Formula; Symmetry; System; Method; Remark; Result
polar orthorhombic (Pca21) Hf0.25Zr0.75O2 with Ba on 3.12% of the cation sites and compensating vacancies on 1.56% of the O sites; -; stress-free, one quasi-random Zr24Hf7BaO63 cell, single domain, axis 1 the long one and 3 along the polarization as counted from fluorite; PBEsol; not checked against measurements; "33 component of the piezoelectric strain tensor d -2.4 pm/V; 31 component of the piezoelectric strain tensor d -2.2 pm/V; 32 component of the piezoelectric strain tensor d -3.7 pm/V; 15 component of the piezoelectric strain tensor d -3.3 pm/V; 24 component of the piezoelectric strain tensor d 8.2 pm/V; effective piezoelectric coefficient d33,f of a clamped film along c -4.34 pm/V"
Ni3Si; Pm-3m; Mn on Si's site; optB86b-vdW on r2SCAN geometries; not checked against measurements; defect formation energy of dissolved Mn, chemical potentials fixed by bulk Mn and bulk Si 1.83 eV